{"formula": "(11-20) B2Ga2InSb5 surface", "sg": "R3m", "case": "thickness t = 6.1 Å", "xc": "optPBE-vdW", "work function [eV]": 4.3}
{"formula": "(10-10) Ga2GeRh2 surface", "sg": "P-3m1", "case": "thickness t = 3.6 Å", "xc": "r²SCAN", "remark": "doubtful", "work function [eV]": 4.5}
{"formula": "Ba2AgSi", "sg": "R3m", "case": "(11-20) surface, 4.6 Å film", "xc": "r2SCAN+SOC", "work function [eV]": 2.4}
{"formula": "(0001) CrMo2 surface", "sg": "P-3m1", "case": "thickness t = 5.3 Å", "xc": "SOGGA", "work function [eV]": 3.8}
{"formula": "ReGaSi", "sg": "P4/nmm", "case": "(110) surface, 11.2 Å film", "xc": "vdW-DF-C09", "work function [eV]": 4.3}
{"formula": "AuBiTe", "case": "(001)-cut slab, ~10 Å thick, indexed on the ordered crystal's axes, outermost Bi replaced by Sb", "xc": "GGA-PBEsol", "work function [eV]": 4.5}
{"formula": "(100) Mo5Sc surface", "sg": "C2/m", "case": "thickness t = 14.3 Å", "xc": "r²SCAN", "work function [eV]": 3.9}
{"formula": "(100) Cl3CuRb surface", "sg": "I4/mcm", "case": "thickness t = 3.5 Å", "xc": "GGA-PBEsol", "work function [eV]": 6.0}
{"formula": "Sc2Al3Ge2", "case": "(100) film, about 10 Å thick (on the ordered crystal's own axes)", "xc": "mBEEF", "work function [eV]": 4.2}
{"formula": "Ba2Pd6AlSb", "sg": "R-3m", "case": "(11-20) surface, 6.8 Å film", "xc": "r2SCAN+SOC", "remark": "doubtful: the cells may differ in a second way, such as a distortion that only some of them made, so their differences needn't come from the stated change", "work function [eV]": 3.8}
{"formula": "(110) RuSn4 surface", "sg": "Ccce", "case": "thickness t = 11.0 Å", "xc": "r2SCAN+rVV10", "work function [eV]": 4.4}
{"formula": "Ga3Pd", "case": "(100)-cut slab, thickness ≈ 8 Å, Si substituted for the outermost Ga", "xc": "HSE", "work function [eV]": 4.7}
{"formula": "(001) Ag3Au2 surface", "sg": "C2/m", "case": "thickness t = 13.6 Å", "xc": "MS1", "work function [eV]": 4.2}
{"formula": "GeTe", "sg": "P4/m", "case": "(110) surface, 13.8 Å film", "observed": "GeTe (R3m): work function = 4.8 eV (2e+20 carriers per cm³, p-type, from Al-Al2O3-GeTe junction, tunnelling)", "xc": "AM05", "work function [eV]": 4.3}
{"formula": "GeHfNb2", "case": "(001)-cut slab, ~8 Å thick, indexed on the ordered crystal's axes, outermost Nb replaced by V", "xc": "BEEF-vdW", "work function [eV]": 4.3}
{"formula": "Mg4Pt2Ag", "sg": "R-3m", "case": "(10-11) surface, 11.5 Å film", "xc": "DFT-LDA", "work function [eV]": 3.3}